[PBEsol on HSE06 geometries] GaN (gallium nitride), Cu-for-Ga substitution, charge +1, spin 3/2, about C3v symmetry, nucleus: Ga with 4 N at 1.94 to 1.96 Å, 5.2 Å from the atom with the most spin (remark: the isotropic part lacks core polarization): isotropic ⁶⁹Ga hyperfine coupling a = -3.64 MHz, axial ⁶⁹Ga hyperfine coupling b (A∥ = a + 2b) = -0.03 MHz